DFT results

Crystal & Symmetry & Theory & Result \\
\hline
Ni$_{3}$Sr$_{2}$F$_{12}$ & No. 148 & r2SCAN+U & density 4.33 g/cm³; energy above competing phases 18 meV/atom \\
Pt$_{3}$V$_{2}$ & No. 25 & r2SCAN+D4 & density 15.88 g/cm³; energy above competing phases 25 meV/atom; states at Fermi level 0.73 per eV per atom \\